Simulation summary

[r2SCAN+DMFT at 600 K with U = 7.2 eV and a fixed double counting, paramagnetic] Au7Pd3Ni (Cm), u: 7.2, double counting: fixed, bands: r2scan, kelvin: 600: band gap of the paramagnetic state from DMFT = 0.0 eV, largest long-lived local moment along one axis in paramagnetic DMFT = 0.63 μB, max. local √⟨m_z²⟩ (DMFT) = 1.01 μB
[PBEsol+DMFT at 600 K with a fixed double counting, paramagnetic] AlCu2Co2Y (Cmmm), double counting: fixed, bands: pbesol, kelvin: 600: band gap of the paramagnetic state from DMFT = 0.0 eV, DMFT mass enhancement = 1.73, Sommerfeld coefficient γ per formula unit from DMFT = 31.8 mJ/(mol K²), largest long-lived local moment along one axis in paramagnetic DMFT = 0.49 μB, max. local √⟨m_z²⟩ (DMFT) = 1.47 μB
[PBEsol+DMFT at 600 K with a fixed double counting, paramagnetic] Al6Pd3Fe2Li (C2/m): band gap of the paramagnetic state from DMFT = 0.0 eV, max. local √⟨m_z²⟩ (DMFT) = 1.91 μB, largest long-lived local moment along one axis in paramagnetic DMFT = 1.27 μB
[PBEsol+DMFT at 600 K with a fixed double counting, paramagnetic] CoPd4Ga3 (Pbam), double counting: fixed, bands: pbesol, kelvin: 600: band gap of the paramagnetic state from DMFT = 0.0 eV, DMFT mass enhancement = 1.66, Sommerfeld coefficient γ per formula unit from DMFT = 13.1 mJ/(mol K²), largest long-lived local moment along one axis in paramagnetic DMFT = 0.59 μB, max. local √⟨m_z²⟩ (DMFT) = 1.52 μB
[r2SCAN+DMFT at 600 K with a fixed double counting, paramagnetic] Ti4YN6 (Cmcm): band gap of the paramagnetic state from DMFT = 0.0 eV, DMFT mass enhancement = 1.11, Sommerfeld coefficient γ per formula unit from DMFT = 4.3 mJ/(mol K²), max. local √⟨m_z²⟩ (DMFT) = 1.35 μB, largest long-lived local moment along one axis in paramagnetic DMFT = 0.05 μB
[r2SCAN+DMFT at 600 K with a fixed double counting, paramagnetic] NbHfC2 (R-3m): band gap of the paramagnetic state from DMFT = 0.0 eV, DMFT mass enhancement = 1.04, Sommerfeld coefficient γ per formula unit from DMFT = 3.0 mJ/(mol K²), max. local √⟨m_z²⟩ (DMFT) = 1.64 μB, largest long-lived local moment along one axis in paramagnetic DMFT = 0.06 μB
[PBEsol+DMFT at 600 K with a fixed double counting, paramagnetic] Co3Si (Cmcm), double counting: fixed, bands: pbesol, kelvin: 600: band gap of the paramagnetic state from DMFT = 0.0 eV, DMFT mass enhancement = 1.93, Sommerfeld coefficient γ per formula unit from DMFT = 44.0 mJ/(mol K²), largest long-lived local moment along one axis in paramagnetic DMFT = 0.79 μB, max. local √⟨m_z²⟩ (DMFT) = 1.58 μB; vs lab value: Co3Si (phase not stated): band gap 0 eV (metallic, no gap)
[r2SCAN+DMFT at 600 K with a fixed double counting, paramagnetic] Sn5CrHf12C6 (P-62m), double counting: fixed, bands: r2scan, kelvin: 600: band gap of the paramagnetic state from DMFT = 0.0 eV, long-lived local magnetic moment (DMFT) = 3.97 μB, DMFT local moment μ_loc (instantaneous) = 4.13 μB
[PBEsol+DMFT at 600 K with a fixed double counting, paramagnetic] Fe9Sn (P4/mmm), double counting: fixed, bands: pbesol, kelvin: 600: band gap of the paramagnetic state from DMFT = 0.0 eV, largest long-lived local moment along one axis in paramagnetic DMFT = 2.13 μB, max. local √⟨m_z²⟩ (DMFT) = 2.52 μB
[PBEsol+DMFT at 600 K with U = 8 eV, paramagnetic] V2SnLi2O6 (Pnma), u: 8.0, double counting: following, bands: pbesol, kelvin: 600: band gap of the paramagnetic state from DMFT = 1.7 eV, largest long-lived local moment along one axis in paramagnetic DMFT = 1.95 μB, max. local √⟨m_z²⟩ (DMFT) = 2.13 μB
[r2SCAN+DMFT at 600 K with a fixed double counting, paramagnetic] BiCrTb3Nd3Te (P-6), double counting: fixed, bands: r2scan, kelvin: 600 (remark: 4f levels left out; 4f moments left out): band gap of the paramagnetic state from DMFT = 0.0 eV, long-lived local magnetic moment (DMFT) = 2.13 μB, DMFT local moment μ_loc (instantaneous) = 3.02 μB
[r2SCAN+DMFT at 600 K with a fixed double counting, paramagnetic] Mn3Cr2H5 (C2/m), double counting: fixed, bands: r2scan, kelvin: 600: band gap of the paramagnetic state from DMFT = 0.0 eV, largest long-lived local moment along one axis in paramagnetic DMFT = 1.25 μB, max. local √⟨m_z²⟩ (DMFT) = 2.36 μB